PBEsol+SOC predicts that Fe₅WSi₄ (P4/mmm, #123) has a density of states within about 0.2 eV of the Fermi level of 0.323 states/eV per atom. mBEEF predicts that Mg₂ZnGeO₄ (C2/m, #12) has a calculated band gap of 2.45 eV. r2SCAN meta-GGA gives Be₃Zn₄S₅Se₂ (R3m, #160) a volume of 18.2 Å³ per atom. DFT (PBEsol) predicts that Ta₄IrCd₃ (Pmmm, #47) has a density of states within about 0.2 eV of the Fermi level of 0.583 states/eV per atom, a shear modulus (Hill average) of 63.57 GPa, a Young's modulus (Hill average) of 170.5 GPa, a Poisson's ratio (Hill average) of 0.341, a longitudinal speed of sound in a polycrystal of 4.196 km/s and a transverse speed of sound in a polycrystal of 2.061 km/s. DFT (PBEsol) gives TaGe (Immm, #71) a formation energy of -0.28 eV per atom. r2SCAN meta-GGA predicts that Ba₂Cu₂NiO₂Se₂ (I4/mmm, #139) has a volume of 18.4 Å³ per atom. r2SCAN meta-GGA gives chalcopyrite magnesium germanium phosphide (+1% biaxial strain in the (001) plane) a hole mass (harmonic mean over directions) of 0.301 m_e, a median energy of the optical transitions of 4.671 eV, an energy relative to the unstrained cell of 1.119 meV/atom and a mean in-plane stress, positive in tension of 0.829 GPa. r2SCAN meta-GGA gives CuHg₂InS₄ (Cm, #8) (-1.2% biaxial strain in the (100) plane) a volume of 23.2 Å³ per atom.